DFT results

Formula & System & Theory & Remark & Initial-state ΔBE(O 1s) vs. the O mean in the defect-free film [eV] & Initial-state oxygen 1s core-electron binding energy minus that of the same atom without the defect [eV] \\
\hline
amorphous In-Ga-Zn oxide (In:Ga:Zn = 1:3:6) & O atom (bonded to 1 In and 3 Zn; 2.94 Å from the defect) at interstitial H (charge -1; as H on metal; nearest metals In at 1.8 Å, Zn at 1.9 Å, Zn at 2.5 Å, Zn at 3.0 Å and Zn at 3.0 Å) & r²SCAN & not checked against measurements; a learned potential made the glass; usually not the lowest form at this charge; without the cell's charged background, about 0.2 eV higher per unit of positive charge; with the core hole its sign may differ & -0.26 & -0.37 \\
In-Zn-O in the amorphous phase (In:Zn at. ratio 2:1) & O atom (bonded to 3 In and 1 Zn; 3.50 Å from the defect) at an O vacancy holding two H (charge +2; as one H on metal and a hydroxyl; the missing O was bonded to 1 In and 2 Zn; nearest metals Zn at 1.7 Å, In at 2.1 Å, Zn at 2.5 Å, In at 3.4 Å and In at 3.5 Å) & r²SCAN & not checked against measurements; a learned potential made the glass; without the cell's charged background, about 0.2 eV higher per unit of positive charge; with the core hole its sign may differ & 0.18 & 0.45 \\